Calculated properties

FeBeSi (space group I4mm), (001) surface, spin polarization neglected
functional: r²SCAN
remark: may be polar
surface energy: 2.5 J/m²

BaGe2 (space group P-3m1), (11-20) surface
functional: r²SCAN
surface energy: 0.5 J/m²

Sc6Ni8Pt8Si7 (space group Fm-3m), (100) surface
functional: r²SCAN
surface energy: 1.9 J/m²

NO2 (space group P-1), (100) surface
functional: r2SCAN+rVV10
surface energy: 0.1 J/m²